## HgMo₃Ti₃ in No. 129
r²SCAN results
total magnetic moment per atom: 0.00 Bohr magnetons per atom

## PtAgO₃ in No. 63
r2SCANh results
remark: the magnetic order is undecided
total magnetic moment per atom: 0.20 Bohr magnetons per atom

## BaSr3Bi2O in I4mm
r2SCAN+rVV10 results
total magnetic moment per atom: 0.00 Bohr magnetons per atom

## ZrTh₂N₄ in No. 55
r²SCAN results
total magnetic moment per atom: 0.00 Bohr magnetons per atom

## V2TeO7 in Pca21
r²SCAN results
total magnetic moment per atom: 0.00 Bohr magnetons per atom

## MoTbSi in No. 59
r²SCAN results
remark: 4f moments left out; the magnetic order is undecided
total magnetic moment per atom: 0.17 Bohr magnetons per atom

## Pt₆NiCoMn₈ in No. 65
r²SCAN results
total magnetic moment per atom: 0.04 Bohr magnetons per atom

## diamond cubic Si in Fd-3m
r²SCAN results
total magnetic moment per atom: 0.00 Bohr magnetons per atom